Task: estimate the DFT (r2SCAN) result for a neutral Ga-on-As antisite defect (GaAs) (site 3 of 4) in triclinic AlGa6As4Sb3 [P1, no. 1] (28-atom cell).
Answer: mean outward shift of the defect site's first shell of neighbours -0.022 Å and largest shift of a host atom 0.070 Å

Task: estimate the r2SCAN+rVV10 result for a Cd substitutional on Ga (CdGa) in orthorhombic GaNi2Co5 [Amm2, no. 38] (1 in 4).
Answer: density of states within about 0.4 eV of the Fermi level 0.798 states/eV per atom, spin polarisation near the Fermi level -61.41 %, net spin moment of the cell 39.65 μB and largest spin moment on one atom 1.982 μB

Q: What does DFT (r2SCAN) give for Ti substituting for Nb (site 2 of 2) in NbIr [Pmma] (1 in 12)?
A: The substitution energy is -0.4 eV.

Task: estimate the r2SCAN+rVV10+SOC result for a S substitutional on Se (SSe) (3-fold site) in monoclinic ZrIn2Se3 [P2_1/m, no. 11] (1 in 12).
Answer: substitution energy -0.4 eV

Task: estimate the HSEsol result for trigonal Sn3TaSSe7 [P3m1, no. 156].
Answer: density of states within about 0.4 eV of the Fermi level 0.165 states/eV per atom

Task: estimate the SevenNet-0 (machine-learned potential) result for tetragonal ordered TaVSi2As0.5P1.5 [I4mm, no. 107].
Answer: volume 15 Å³/atom

Q: What does optPBE-vdW give for the (10-11) face of trigonal SnTe2 (tin ditelluride) [P-3m1, no. 164] (9.3 Å film)?
A: The surface energy is 0.4 J/m2.

Task: estimate the GAM result for the (10-10) surface of Pd7Cu4Ga [P-3m1] (3.7 Å film).
Answer: density of states within about 0.2 eV of the Fermi level 0.492 states/eV per atom

Q: What does DFT (r2SCAN) give for a (001) film of Sr3Rh4Zn2 (about 8 Å thick (on the ordered crystal's own axes), with Ir for the outermost Rh) (remark: doubtful)?
A: The density of states within about 0.2 eV of the Fermi level is 0.647 states/eV per atom.

Task: estimate the SG4 result for monoclinic FeZr2Si2 [C2/m, no. 12].
Answer: volume 16 Å³/atom

Q: What does r2SCAN+D3(BJ) give for a neutral W-on-Nb antisite defect (WNb) in cubic W5Nb3 [Im-3m, no. 229] (32-atom cell, W-rich)?
A: The formation energy is -0.2 eV.

Task: estimate the DFT (r2SCAN) result for a neutral missing La atom (VLa) in tetragonal ZnPt2LaSi [P4/nmm, no. 129] (30-atom cell, from the pure elements).
Answer: formation energy 4.1 eV

Task: estimate the AM05 result for a neutral missing La atom (VLa) (12-fold site) in monoclinic Zn2Pt3La2 [P2_1/m, no. 11] (28-atom cell).
Answer: density of states within about 0.4 eV of the Fermi level 0.443 states/eV per atom

Q: What does hybrid DFT (HSE06) give for a (100)-oriented tetragonal RhIrLaAs2 surface [P4/nmm, no. 129] (6.5 Å film) (remark: doubtful: it includes the strain energy of another functional's geometry)?
A: The surface energy is 1.2 J/m2.

Q: What does DFT (PBEsol) give for the (110) surface of Zr4FeGa [P4/mcc] (13.7 Å film)?
A: The surface energy is 1.7 J/m2.

Q: What does SevenNet-l3i5+D3(BJ) (machine-learned potential) give for a Sr substitutional on La (SrLa) (7-fold site) in monoclinic La2SiO5 (lanthanum monosilicate) [P2_1/c, no. 14] (1 in 8)?
A: The substitution energy is 3.2 eV.